Compound; Symmetry; System; Theory; Remark; Result
gaseous TeF; -; name: tellurium monofluoride; binary-encounter-Bethe (BEB) theory on Hartree-Fock orbitals with an ωB97M-V threshold; not checked against measurements; "rate coefficient for ionization by electron impact (Maxwell–Boltzmann distribution, k_BT_e = 2 eV) 3.2e-16 m³/s; rate coefficient for ionization by electron impact (Maxwell–Boltzmann distribution, k_BT_e = 3 eV) 2.1e-15 m³/s; rate coefficient for ionization by electron impact (Maxwell–Boltzmann distribution, k_BT_e = 5 eV) 1.1e-14 m³/s; rate coefficient for ionization by electron impact (Maxwell–Boltzmann distribution, k_BT_e = 10 eV) 4.6e-14 m³/s"
amorphous In-Ga-O with In:Ga = 1:5; -; "O atom (bonded to 3 In and 1 Ga; 2.87 Å from the defect) at interstitial H (charge -1; as a hydroxyl; nearest metals Ga at 2.5 Å, In at 2.5 Å, Ga at 2.5 Å, Ga at 2.8 Å and In at 2.9 Å)"; r²SCAN; "not checked against measurements; a learned potential made the glass; metals trap two of the electrons, and in HSE06 such forms are almost never as stable as charge +1; without the cell's charged background, about 0.2 eV higher per unit of positive charge; with the core hole its sign may differ"; "O 1s binding energy shift without final-state effects, relative to the O average in the defect-free film -0.03 eV; initial-state oxygen 1s core-electron binding energy minus that of the same atom without the defect 0.06 eV"
TiN; Fm-3m; dissolved Ni, rich limits set by the pure elements or spontaneous vacancies, ignoring other compounds; RPBE on r²SCAN geometries; not checked against measurements; "equilibrium interstitial diffusion activation energy Q in the Ti-rich limit, measured from its lowest-energy site 4.39 eV; equilibrium interstitial diffusion activation energy Q in the N-rich limit, measured from its lowest-energy site 5.33 eV"
gas-phase reaction InH3 + H2S → InH2(SH) + H2; -; -; transition-state theory on PBE0-D3(BJ); "not checked against measurements; the barrier from the reactants' complex may be much higher"; "base-10 logarithm of the per-molecule reaction rate in s⁻¹ at 200 °C and p(co-reactant) = 100 Pa 1.6; base-10 logarithm of the per-molecule reaction rate in s⁻¹ at 300 °C and p(co-reactant) = 100 Pa 2.0; base-10 logarithm of the per-molecule reaction rate in s⁻¹ at 400 °C and p(co-reactant) = 100 Pa 2.3"
underdense amorphous InGaZnO4 of density 4.75 g/cm³; -; "O atom (bonded to 1 In, 1 Ga and 2 Zn; 3.14 Å from the defect) at an O vacancy holding two H (charge 0; as two H on metals; the missing O was bonded to 2 In and 1 Ga; nearest metals Ga at 1.9 Å, In at 2.3 Å, In at 2.3 Å, In at 3.5 Å and Zn at 4.0 Å)"; r²SCAN; "such values missed their lab check; a learned potential made the glass"; "¹⁷O quadrupole coupling C_Q (eQV_zz/h) -3.42 MHz; asymmetry parameter of the nuclear quadrupole interaction 0.75"
isolated neutral Ti–La atom pair; -; lowest-lying state found, classical elastic scattering, repulsive part of the interaction, vs. relative kinetic energy; scalar-relativistic LDA; not checked against measurements; "transport cross-section σ_tr at E = 100 eV 4.38 Å²; transport cross-section σ_tr at E = 300 eV 2.75 Å²; transport cross-section σ_tr at E = 1000 eV 1.45 Å²; transport cross-section σ_tr at E = 3000 eV 0.760 Å²"
amorphous 2:1:3 indium-gallium-zinc oxide; -; "O atom (of a hydroxyl; neighbours Zn at 2.00 Å (which has 4 O), In at 2.14 Å (5 O), In at 2.15 Å (5 O); H at 0.980 Å; 0.98 Å from the defect) at an O vacancy holding two H (charge +2; as one H on metal and a hydroxyl; the missing O was bonded to 1 In and 3 Zn; nearest metals Zn at 1.7 Å, Zn at 2.2 Å, Zn at 2.2 Å, In at 2.5 Å and Zn at 3.0 Å)"; HSE06 ΔSCF on r²SCAN geometries; "a learned potential made the glass; without the cell's charged background, about 0.2 eV higher per unit of positive charge"; core-electron binding energy shift ΔCEBE of O 1s from the O mean in the defect-free film 2.03 eV
m-hafnia; -; Ca substituting for Hf (Ca_Hf), total spin moment of 0 μB in the 0 charge state and 1 μB in the -1 charge state, with a metastable structure in the -1 charge state; HISS; one charge is never the lowest (negative U); "configuration-coordinate difference ΔQ between the q = 0 and q = -1 equilibrium geometries 6.82 amu^½ Å; largest atomic displacement between the 0 and -1 charge states 1.12 angstrom"
4H-silicon carbide; -; H-vacancy pair (H_i–Vac_Si), 4H polytype, charge -3, on the Si site with 4 C at 1.88 to 1.89 Å, atom: C with 3 Si at 1.77 to 1.78 Å, 2.1 Å from the defect; r²SCAN; -; "ground-state partial charge on carbon from Bader analysis -2.65 e; Bader charge difference Δq of C (defective minus pristine crystal) 0.08 e"
CH3CH2CH2* on Mo(110); -; -; r²SCAN+rVV10//rev-vdW-DF2; the same calculation in rev-vdW-DF2 missed its lab check; formation energy referenced to gas-phase CH4 and H2 0.94 eV
the gas-phase dissociative ionization e⁻ + AlHBr → AlBr + H⁺ + 2 e⁻; -; -; CCSD(T)//ωB97X-D3(BJ); not checked against measurements; thermochemical threshold at 0 K 15.10 eV
clean Si(001)-2×1; -; band of the antisymmetric deformation of GeH3 bonded to Si (2 modes per cell) at the reacting site after the step GeH4(g) → GeH3* + H* (at the two atoms of one dimer (bare Si and bare Si)), 2.4 nm² cell; r²SCAN+rVV10; the product may have lower forms; "intensity-weighted ⟨ν̃_harm⟩ 877 cm-1; harmonic wavenumber ν̃ of the deuterated analogue (D instead of H) 624 cm-1"